DFT (PBEsol) gives zinc antimonide (Zn3Sb2) (space group C2/m, No. 12) a formation energy of 0.05 eV per atom. In experiments on Zn3Sb2 (phase not stated), the formation enthalpy is -30.5 kJ/mol (298 K). AM05 gives manganese cobalt nitride (MnCoN2) (space group I-42d, No. 122) (remark: doubtful: it includes the strain energy of another functional's geometry) a formation energy of -0.39 eV per atom. vdW-DF-cx predicts that intermetallic Ni5Co2Sn (space group I4/mmm, No. 139) (remark: doubtful: it includes the strain energy of another functional's geometry) has a formation energy of -0.03 eV per atom. DFT (PBEsol) gives zinc mercury oxide (Zn5HgO6) (space group C2/m, No. 12) a formation energy of -1.13 eV per atom. PET-MAD-S 1.6 (machine-learned potential) gives scandium silver hafnium sulfide (ScAgHfS4) (space group Imma, No. 74) a formation energy of -1.65 eV per atom. HSE06 hybrid DFT predicts that W3BC3 (space group Imm2, No. 44) has a formation energy of 0.85 eV per atom. DFT (PBEsol) gives strontium magnesium tin selenide (SrMgSn2Se4) (space group Imma, No. 74) (Imma site ordering, fraction of unlike pairs = 62%) a formation energy of -0.99 eV per atom. r2SCAN meta-GGA predicts that beryllium mercury zinc telluride (Be2HgZn2Te5) (space group I-4m2, No. 119) has a formation energy of -0.41 eV per atom. DFT-LDA predicts that tantalum silicide (TaSi2) (space group Pnma, No. 62) has a formation energy of -0.45 eV per atom. Experimentally, TaSi2 (hexagonal, P6222) has a formation enthalpy of -119.2 kJ/mol, or -0.4118 eV/atom. optPBE-vdW gives manganese cobalt carbide (MnCoC2) (space group Pm, No. 6) a formation energy of 0.45 eV per atom. r²SCAN+rVV10 predicts that C16H8Br2As2O2 (space group P21/c, No. 14) (remark: doubtful: the cells may differ in a second way, such as a distortion that only some of them made, so their differences needn't come from the stated change) has a formation energy of -0.03 eV per atom. r²SCAN+rVV10 predicts that intermetallic Ru4Ag2CuNi5 (space group Cm, No. 8) (Cm site ordering, fraction of unlike pairs = 44%) (remark: doubtful: it includes the strain energy of another functional's geometry) has a formation energy of 0.38 eV per atom.